DFT results

an isolated neutral Mn–Cs atom pair (pair energy minus the sum of the isolated-atom energies, lowest state found) was studied in scalar-relativistic ωB97M-V (remark: not checked against measurements), where its pair interaction energy at an interatomic distance of 2.2 Å equals 2.545 eV, its pair interaction energy at an interatomic distance of 2.4 Å equals 1.621 eV, its pair interaction energy at an interatomic distance of 2.6 Å equals 1.078 eV, its pair interaction energy at an interatomic distance of 2.8 Å equals 0.746 eV, its pair interaction energy at an interatomic distance of 3 Å equals 0.556 eV and its pair interaction energy at an interatomic distance of 3.25 Å equals 0.305 eV.